Calculated properties

r2SCAN+rVV10 shifted to the HSE06 gap gives C16H8F4N2S2 (P2_1/c) a refractive index at 589 nm (along b) of 1.85, a refractive index at 589 nm (at 18° from a) of 1.90 and a refractive index at 589 nm (at 16° from c) of 1.99.
r2SCAN shifted to the HSE06 gap gives Ba3V4O13 (C2/c) a refractive index at 589 nm (at 47° from c) of 1.93, a refractive index at 589 nm (along b) of 1.94 and a refractive index at 589 nm (at 26° from a) of 1.99.
r2SCAN+U shifted to the HSE06 gap predicts that MnFeO(BO3) (Pnma) has a refractive index at 589 nm (along a) of 2.53, a refractive index at 589 nm (along b) of 2.35 and a refractive index at 589 nm (along c) of 2.63.
r2SCAN shifted to the HSE06 gap gives Rb3Nd2SmO6 (C2/m) a refractive index at 589 nm (perpendicular to the ab plane) of 1.83, a refractive index at 589 nm (along a) of 1.92 and a refractive index at 589 nm (along b) of 1.92.
r2SCAN+U+rVV10 shifted to the HSE06 gap predicts that Rb2KCrI6 (R-3) has a refractive index at 589 nm (across c) of 2.27 and a refractive index at 589 nm (along c) of 2.33.
r2SCAN+U+rVV10 shifted to the HSE06 gap predicts that CsBiMnCl6 (P312) has a refractive index at 589 nm (across c) of 1.83 and a refractive index at 589 nm (along c) of 1.79.
r2SCAN+rVV10 shifted to the HSE06 gap gives CaN2I2 (C2/m) a refractive index at 589 nm (at 6° from c) of 1.76, a refractive index at 589 nm (along b) of 1.80 and a refractive index at 589 nm (nearly perpendicular to the bc plane) of 1.85.
r2SCAN+rVV10 shifted to the HSE06 gap gives ZnC4N2S4O8F12 (P2_1/c) a refractive index at 589 nm (at 9° from c) of 1.56, a refractive index at 589 nm (along b) of 1.59 and a refractive index at 589 nm (nearly perpendicular to the bc plane) of 1.61.
r2SCAN+rVV10 shifted to the HSE06 gap gives TlPuBr4 (C2/m) a refractive index at 589 nm (nearly perpendicular to the bc plane) of 1.88, a refractive index at 589 nm (along b) of 1.95 and a refractive index at 589 nm (at 5° from c) of 1.98.
r2SCAN+rVV10 shifted to the HSE06 gap predicts that Ag4BrCl2F (Pmn2_1) has a refractive index at 589 nm (along a) of 2.13, a refractive index at 589 nm (along b) of 2.21 and a refractive index at 589 nm (along c) of 2.18.
r2SCAN shifted to the HSE06 gap gives SrMnOS (Pnma) a refractive index at 589 nm (along a) of 2.11, a refractive index at 589 nm (along b) of 2.24 and a refractive index at 589 nm (along c) of 2.10.
r2SCAN shifted to the HSE06 gap gives KTlOs2O8 (C2/m) a refractive index at 589 nm (at 17° from a) of 1.82, a refractive index at 589 nm (along b) of 1.91 and a refractive index at 589 nm (at 16° from c) of 2.02.
r2SCAN+U+rVV10 shifted to the HSE06 gap predicts that KCoI3 (P63/mmc) has a refractive index at 589 nm (across c) of 2.13 and a refractive index at 589 nm (along c) of 2.15.
r2SCAN+rVV10 shifted to the HSE06 gap predicts that Na4RaSb2 (R-3m) has a refractive index at 589 nm (across c) of 4.08 and a refractive index at 589 nm (along c) of 4.19.
r2SCAN+rVV10 shifted to the HSE06 gap gives C12H10Ho2O16 (P-1) a refractive index at 589 nm (at 37° from a) of 1.64, a refractive index at 589 nm (at 20° from c) of 1.79 and a refractive index at 589 nm (at 43° from b) of 1.85.
r2SCAN shifted to the HSE06 gap predicts that Li6NClF2 (C2/m) has a refractive index at 589 nm (perpendicular to the ab plane) of 1.68, a refractive index at 589 nm (along b) of 1.78 and a refractive index at 589 nm (along a) of 1.79.